Simulation summary

Task: estimate the PBEsol result for selenium replacing phosphorus (SeP) (site 1 of 2) in ordered InAs0.5P0.5 in #115 (1 in 6).
Answer: substitutional energy 0.10 eV

Q: What does r²SCAN+D3(BJ) give for a freestanding sheet of Janus SnSSe in #156 (2 layers) (remark: doubtful)?
A: The EA is 5.54 eV.

Q: What does revTPSS give for the Sn3SiGeC3 (11-20) surface in #160 (3.6 Å film)?
A: The EA is 4.32 eV.

Task: estimate the PBEsol result for aluminum replacing silicon (AlSi) (next to 4 Pd, 4 Si and 3 Ti) in TiPdSi2 in #31 (1 in 16) (remark: doubtful: the average over energy may be far from the value at the Fermi level itself, and can even change the other way).
Answer: DOS within ~0.4 eV of EF 0.440 states/eV per atom

Q: What does PBEsol give for silicon replacing phosphorus (SiP) in CaCuP in #194 (1 in 8) (remark: doubtful)?
A: The DOS within ~0.4 eV of EF is 0.146 states/eV per atom.

Q: What does AM05 give for a neutral aluminum-on-tantalum antisite defect (AlTa) in TiTa2NbAl12 in #47 (32-atom cell) (remark: doubtful: the average over energy may be far from the value at the Fermi level itself, and can even change the other way)?
A: The DOS within ~0.4 eV of EF is 0.307 states/eV per atom.

Q: What does PBE give for the (111) surface of L12 TaCo3 in Pm-3m (4.1 Å film)?
A: The E_vac − EF is 4.75 eV.

Q: What does SevenNet-0 (machine-learned potential) give for the (001) surface of high-temperature clinoenstatite (MgSiO3) in C2/c (9.9 Å film)?
A: The surface energy σ is 1.10 J m⁻².